Computed values

At the RPBE on rescaled r²SCAN geometries level, a suspended (111)-oriented film, 1.69 nm in thickness, of cubic AlPt (space group No. 198) (24 atomic layers thick, inequivalent surfaces, Pt termination on top, cleaved 0.87 Å above the next Al plane, current in the [1-21] direction at 300 K) (remark: not checked against measurements) shows a ballistic conductance per width of 4.48 G₀/nm, a ballistic conductance per cross-sectional area of 0.203 ×10¹⁵ S/m², a ratio to the bulk's ballistic conductance per area of 0.877 and a ratio to the bulk's conductivity (at the same constant relaxation time) of 0.468.
According to r²SCAN+rVV10, a 4-layer stack of WS2 in AbA BaB AbA BaB stacking (sites lettered from the bottom, anions in capitals) has a spacing between the facing atomic planes of layers 1 and 2 (from the bottom) of 3.133 Å, a spacing between the facing atomic planes of layers 2 and 3 (from the bottom) of 3.126 Å and a spacing between the facing atomic planes of layers 3 and 4 (from the bottom) of 3.133 Å.
At the rev-vdW-DF2 level, RuO4 on CO-precovered Ru(0001) (5.9 CO/nm²) (simulation cell of 1.02 nm² in the surface plane) (remark: a pose with a barely broken bond is lower; an adsorbed state may be short-lived; it may split as it lands) shows a shortest bond from adsorbate O to surface Ru of 1.96 Å and a longest Ru-O bond length within the adsorbate of 1.94 Å.
At the PBE0-D3(BJ)//ωB97X-D3(BJ) level, the vapor-phase conversion of Pt(acac)2 and Zn(C2H5)2 into Pt(C2H5)(acac) and Zn(C2H5)(acac) via exchange of ligands (acac: acetylacetonate) (remark: not checked against measurements) shows an activation enthalpy at 298 K (from separated reactants, singlet path) of 83.0 kJ/mol.
According to LDA, ZrO2 (polar orthorhombic, No. 29) doped with Lu and Ta on 6.25% and 6.25% of the cation sites respectively (cell and ions relaxed to zero stress, single Zr28Lu2Ta2O64 SQS cell) (remark: not checked against measurements) has a Hill bulk modulus of 223 GPa and a Hill shear modulus of 109 GPa.
At the rev-vdW-DF2 level, CF3CHO adsorbed on Ir(111) shows a shortest bond from adsorbate O to surface Ir of 2.19 Å, a shortest bond from adsorbate C to surface Ir of 2.10 Å, a O-C bond length within the adsorbate of 1.42 Å, a C-H bond length within the adsorbate of 1.10 Å, a C-C bond length within the adsorbate of 1.53 Å and a longest C-F bond length within the adsorbate of 1.36 Å.
At the r²SCAN+rVV10 level, the reaction Ru(EtCp)2 → C14H17Ru* + H* (by C-H scission; Ru(EtCp)2 = bis(ethylcyclopentadienyl)ruthenium) at a full inhibitor layer of aniline (bound by aniline → C6H6N* + ½ H2; 2.6 per nm²), less one molecule per cell, on bare Mo(110) (1.54 nm² cell) shows a reacting C-H distance at the transition state of 1.42 Å, a reacting H-Mo distance at the transition state of 2.34 Å and a reacting C-Mo distance at the transition state of 3.37 Å.
At the optB86b-vdW on r²SCAN geometries level, vacancy-mediated Cu diffusion in hexagonal B2Ti (space group No. 191) (replacing titanium, with a titanium-site vacancy as its partner) (remark: not checked against measurements; may not be converged with the cell's size) shows a solute-vacancy binding energy (positive if they attract) of -0.12 eV.
According to rev-vdW-DF2, a stack of α-In2Se3 (fourfold side down), α-In2Se3 (fourfold side up) and α-In2Se3 (fourfold side down) (bottom to top) in AbBcA CbAaC BcCaB stacking (sites lettered from the bottom, anions in capitals) (remark: not checked against measurements) has a valence band maximum relative to the vacuum above of -6.429 eV and a conduction band minimum relative to the vacuum above of -6.082 eV.
According to PBEsol, Co at the fcc Cu Σ9 (221)[1-10] symmetric tilt GB (0.77 nm² per solute atom) (remark: only its sign in r2SCAN was checked against measurements) has a Rice-Wang change in the work of separation per solute atom (negative if embrittling) (solute at its most stable site on either fracture surface) of 0.07 eV.
At the ωB97M-V//PBE0-D3(BJ) level, the gas-phase reaction InHMe2 → InHMe + Me (remark: not checked against measurements) shows a bond dissociation enthalpy at 298 K of 271.1 kJ/mol, a Gibbs energy of reaction at 298 K and 1 bar of 227 kJ/mol, a Gibbs energy of reaction at 500 K and 1 bar of 195 kJ/mol and a Gibbs energy of reaction at 700 K and 1 bar of 163 kJ/mol.
According to r²SCAN on r²SCAN+rVV10 geometries, the reaction Si-O + HF → Si-F + H-O of one molecule with one Si-O bond in H-containing amorphous SiOCN (11 at.% H, simulated as Si40O40N18C10H14) (r(Si–O) = 1.64 Å, θ(Si–O–Si) = 144°, one bond selected for low E_product, attacked Si CN = 3 (O) + 1 (C), leaving O CN = 2 (Si)) (remark: barely checked against measurements; the glass is a bond-switching model; probably about 0.2 eV too low, to judge by coupled cluster on molecules) has a transition-state energy (relative to the free gas and the empty glass) of 1.02 eV and an activation barrier (from the molecule's lowest state beside the bond) of 0.51 eV.